Simulation summary

α-cristobalite SiO<sub>2</sub>(101) slab with single (Q3) silanols at a coverage of 4.9 nm⁻², C atom (in C4H13N2OSn; bonded to 3 H and N; one of 4 alike) of the adsorbed product of the step O-Sn(NMe2)3* + H2O → O-Sn(NMe2)2(OH)* + HNMe2 (earlier: Sn(NMe2)4 binds at O-H and loses NMe2 as HNMe2), coverage 0.61 × 10¹⁴ cm⁻² by r²SCAN+rVV10 (remark: the product may have lower forms) => shortest bond length C-H 1.09 Å, longest bond length C-H 1.10 Å, bond length C-N 1.47 Å, height above the adsorbate-free surface's top heavy atom 1.5 Å
Ru(0001) with one hcp-bound O atom per four top-layer Ru atoms (2×2 periodicity), C atom (bonded to 3 H and C) of intact adsorbed Si(nPr)Cl3, coverage 0.99 × 10¹⁴ cm⁻² by r²SCAN+rVV10 (remark: at best metastable, as a reacted form is lower) => shortest bond length C-H 1.09 Å, longest bond length C-H 1.12 Å, bond length C-C 1.52 Å, height above the adsorbate-free surface's top heavy atom 1.9 Å
clean m-HfO<sub>2</sub>(-111), C atom (in C9H24HfN3; bonded to 3 H and N; C-N 1.48 Å; one of 2 alike) of the adsorbed product of the step Hf(NEtMe)4 → Hf(NEtMe)3* + NEtMe*, coverage 0.76 × 10¹⁴ cm⁻² by r²SCAN+rVV10 (remark: the product may have lower forms) => shortest bond length C-H 1.09 Å, longest bond length C-H 1.10 Å, height above the adsorbate-free surface's top heavy atom 1.9 Å